Calculated properties

* Y8GaGe3Te4 (space group R-3m), neutral Te-on-Y antisite (next to 3 Ge and 3 Te), 32-atom cell, from the pure elements: DFT-PBEsol formation energy 2.49 eV
* PdAu3Cu2In3 (space group P-62m), neutral N interstitial, 27-atom cell: DFT-r2SCAN largest shift of a host atom 0.467 Å
* NiAs-type SnCu, Pd incorporated on the Sn sublattice, 1 in 16: DFT-r2SCAN substitution energy 0.37 eV
* BaSr3Zn2 (space group P4mm): DFT-r2SCAN lattice constant a 3.989 Å, lattice constant c 14.68 Å